DFT results

Compound; Space group; System; Method; Remark; Highest Γ-point phonon frequency [1/cm]
Heusler TaCo2Al; -; (001)-plane biaxial strain: -0.75%; HSE06 hybrid DFT; without LO-TO splitting; 325
beta-SeO2; -; (001)-plane biaxial strain: +0.8%; rVV10; without LO-TO splitting; 857
Ba2MgCdZn2Se6; C2/m, No. 12; (010)-plane biaxial strain: +1.6%; r2SCAN meta-GGA; without LO-TO splitting; 235
GaTaO4; I41md, No. 109; -; PET-OMAD-S (machine-learned potential); without LO-TO splitting; 839
In3Ga5P2As6; R3m, No. 160; -; r2SCAN meta-GGA; without LO-TO splitting; 363
As3BN4; P-43m, No. 215; in the In3BN4 lattice; HSE06 hybrid DFT; without LO-TO splitting; 706
GaAsO4; C2221, No. 20; -; r2SCAN meta-GGA; without LO-TO splitting; 956
ZrCoAs; F-43m, No. 216; (001)-plane biaxial strain: +1.2%; DFT (PBEsol); without LO-TO splitting; 255
Hf2TiSe3S3; P1, No. 1; at p = 3 GPa; rVV10; without LO-TO splitting; 316
AgAlS2; Pna21, No. 33; at p = 6 GPa; DFT (PBEsol); without LO-TO splitting; 494
Ba2FeH6; Fm-3m; -; WC; without LO-TO splitting; 1623
KRhSe2; P-3m1; -; r2SCAN meta-GGA; without LO-TO splitting; 230
CdSiF6; Fm-3m, No. 225; -; SevenNet-0 (machine-learned potential); without LO-TO splitting; 674
Zn4TaNbN6; C2, No. 5; -; HSE06 hybrid DFT; without LO-TO splitting; 803
Ni2Cu2InSn; I4mm, No. 107; -; MACE-MPA-0 (machine-learned potential); without LO-TO splitting; 203
Ca2PtO4; Cmmm, No. 65; -; MACE-MPA-0 (machine-learned potential); without LO-TO splitting; 521